DFT results

## SeO3 in R-3c, temperature: 300
Boltzmann equation in PET-MAD, on a structure that the potential relaxed and DFT didn't results
mean phonon thermal conductivity κ_ph at 300 K from the Peierls-Boltzmann equation with a learned interatomic potential: 44.24 W m-1 K-1
lattice thermal conductivity along the most conductive direction at 300 K from the Boltzmann transport equation with a machine-learned potential: 57.47 W m-1 K-1
min. principal κ_L (300 K, BTE, MLIP): 37.62 W m-1 K-1
lattice thermal conductivity anisotropy ratio κ_max/κ_min at 300 K (BTE, machine-learned potential): 1.53
average isotopically pure lattice thermal conductivity at 300 K (BTE, machine-learning potential): 45.54 W m-1 K-1
mean relative phonon linewidth at 300 K (BTE, machine-learning potential): 0.9 %

## Sn3Se2S4 in P-3m1
r²SCAN+rVV10 results
ΔE_f: -0.48 eV/atom

## RbNaZn2P2 in Pmma
r²SCAN results
high-frequency relative permittivity: 7.33

## Rb3Nb2V3O14 in P31m
r²SCAN results
magnetization M: 0.00 μB/atom

## Mn2SnS4 in Cmmm
r²SCAN+rVV10 results
mass per unit volume: 4.28 g cm⁻³
decomposition energy ΔE_d (compound minus competing phases): 2 meV atom⁻¹
cohesive energy (E_coh): 4.09 eV/atom
experiment: Mn2SnS4 (tetragonal): density 4.15 g/cm³ (calculated from X-ray cell)

## CsRb4SbTe in P4/mmm
r²SCAN+rVV10 results
mass per unit volume: 3.71 g cm⁻³
decomposition energy ΔE_d (compound minus competing phases): 15 meV atom⁻¹
cohesive energy (E_coh): 2.16 eV/atom

## Li2ZnIn in F-43m
r²SCAN+rVV10 results
mass per unit volume: 4.91 g cm⁻³
decomposition energy ΔE_d (compound minus competing phases): -14 meV atom⁻¹
cohesive energy (E_coh): 2.21 eV/atom
DOS(E_F): 0.23 per eV per atom

## Ni2CuCdN in P4/mmm
r²SCAN results
average volume per atom: 11.4 Å^3/atom